Simulation summary

formula & symmetry & case & functional & remark & result \\
\hline
cubic rhodium aluminide & #221 & silver diffusion by exchange with a vacancy, on Al's site, paired with a vacancy of Al & PBEsol on r²SCAN geometries & not checked against measurements & solute-vacancy binding energy (positive if they attract) -0.13 eV \\
hydroxylated (0001) surface of wurtzite ZnO with 5.6 bridging OH groups per nm² & - & Cl atom (bonded to Si; one of 2 alike) of intact adsorbed SiHCl3, coverage 0.92 per nm² & HSE06 ΔSCF on r²SCAN+rVV10 geometries & not checked against measurements; the slab has an unscreened polarization field; at best metastable, as a reacted form is lower; a bond of the surface opens & core-level Cl 2p3/2 binding-energy shift (relative to Cl bonded to Si in gaseous SiHCl3) -4.00 eV \\
rutile TiO2 & P42/mnm & Mn on Ti's site, charge -2, spin 5/2, about D2h symmetry, nucleus: Ti with 6 O at 1.87 to 1.99 Å, 3.56 Å from the atom with the most spin, mean of 4 alike & PBEsol on HSE06 geometries & hardly checked against measurements for such a metal & isotropic ⁴⁷Ti hyperfine coupling a 0.42 MHz; axial ⁴⁷Ti hyperfine coupling b (A∥ = a + 2b) -0.18 MHz \\
hydroxylated bixbyite In2O3(111) surface with 3.4 bridging OH groups per nm² & - & S atom (in SH; bonded to H, and to 2 In of the surface) of the adsorbed product of the step OH* + H2S → SH* + H2O, coverage 0.56 per nm² & r²SCAN ΔSCF on r²SCAN+rVV10 geometries & its lab check passed, but had no case like this; the product may have lower forms & core-level S 2p3/2 binding energy (from the vacuum level of the adsorbate-free surface, calibrated to one measured line) 166.46 eV \\
Langmuir–Hinshelwood step SiI* + H* → HI* + Si* on Co/Si-terminated CoSi2(110) & - & - & rev-vdW-DF2 & not checked against measurements & reaction energy (each species adsorbed separately) 1.31 eV \\
MoCl4 adsorbed on Mo(321) precovered with 16.2 B per nm² & - & 1.11 nm² cell & rev-vdW-DF2 & this method missed its lab check on clean surfaces; a pose with a barely broken bond is lower; an adsorbed state may be short-lived; it may split as it lands; the search may have missed a lower arrangement of the layer & adsorption energy (negative if bound) -3.44 eV; change in adsorption energy from the clean surface (positive if weaker) 2.53 eV \\
TiN(111) with a full layer of O where the next N would be and H on 1/3 of those O & - & band of the symmetric Si-C stretch of CH3 bonded to Si (one mode per cell) at the reacting site after the step O-H* + SiMe3(NMe2) → O-SiMe3* + HNMe2, 0.9 nm² cell & r²SCAN+rVV10 & an idealized termination; the product may have lower forms & mean length of the stretching bonds 1.861 Å; Cartesian force constant between the bond's two atoms (along the bond) 14.9 eV/Å² \\
clean (10-10)-oriented GaN surface & - & O atom (bonded to C, and to Ga of the surface) of intact adsorbed CoCp(CO)2, coverage 1.01 per nm² & r²SCAN on r²SCAN+rVV10 geometries & - & Bader charge of O (ground state) -1.22 e; Bader charge of O (with the core hole, counting its charge) -0.74 e; adsorbate's gain of Bader electrons with the core hole (which overstates the charge transfer) 0.37 \\